{"compound": "Ca3GeN3", "space_group": "R-3, no. 148", "method": "DFT (LDA)", "directionally averaged hole effective mass (harmonic mean) [m_e]": 1.285}
{"compound": "RaF2", "space_group": "Fm-3m, no. 225", "method": "DFT-PBEsol", "E_f [eV/atom]": -3.78}
{"compound": "La5Ni5Cu2", "space_group": "C2/m, no. 12", "system": "substitutional Ca on the La site (CaLa) (11-fold site), 1/15 substitution", "method": "WC", "density of electronic states g(E) within roughly 0.4 eV on either side of the Fermi level [states/eV per atom]": 0.699}
{"compound": "SrFeRhAs2", "space_group": "I-4m2", "system": "(100) surface, 4.0 Å film", "method": "r2SCAN+rVV10", "work function [eV]": 4.57}
{"compound": "Y3Pd2Ga", "space_group": "P4/mmm, no. 123", "system": "substitutional Zr on the Y site (ZrY) (8-fold site), 1/12 substitution", "method": "GAM", "remark": "doubtful: it includes the strain energy of another functional's geometry", "substitution energy E_sub [eV]": 0.76}
{"compound": "Ti3AlC", "space_group": "R-3m", "system": "Pb substituting for Ti, 1 in 21", "method": "MACE-MPA-0 (machine-learned potential)", "substitution energy E_sub [eV]": 3.90}
{"compound": "Sr2Zn3Al4Si", "space_group": "P-4m2, no. 115", "system": "neutral interstitial H atom (H_i), 30-atom supercell", "method": "DFT-r2SCAN", "density of electronic states g(E) within roughly 0.4 eV on either side of the Fermi level [states/eV per atom]": 0.284}
{"compound": "Y4HfN5(110) surface", "space_group": "I4/m, no. 87", "system": "thickness t = 5.3 Å", "method": "PET-OMAD-S (machine-learned potential)", "E_surf [J/m^2]": 1.75}
{"compound": "Fe2Co3Ge(10-10) surface", "space_group": "P-3m1, no. 164", "system": "thickness t = 3.4 Å", "method": "PBEsol+SOC", "E_surf [J/m^2]": 2.66}
{"compound": "InGaAl2O6", "space_group": "C2/c", "method": "DFT-HSE06", "calculated band gap [eV]": 3.56}
{"compound": "TlAt", "space_group": "Fm-3m", "system": "(001) surface, 7.0 Å film", "method": "DFT-PBEsol", "remark": "doubtful: the k-points may have missed a band edge, or a crossing of bands", "E_vac − E_CBM [eV]": 2.98}
{"compound": "Co2PdNi(100) surface", "space_group": "I-4m2, no. 119", "system": "thickness t = 7.3 Å", "method": "DFT-HSE06", "calculated band gap [eV]": 0.00}